DFT results

Q: What does r2SCAN+rVV10 give for O2 adsorbed on GaN(0001), with NH2 on three in four of the top Ga atoms and NH3 on the rest (coverage 0.95 per nm², intact) (remark: the slab has an unscreened polarization field)?
A: The minimum non-bonding separation of adsorbate O from surface H is 2.64 angstrom and the largest change in d(O–O) from the free to the adsorbed molecule is 0.001 angstrom.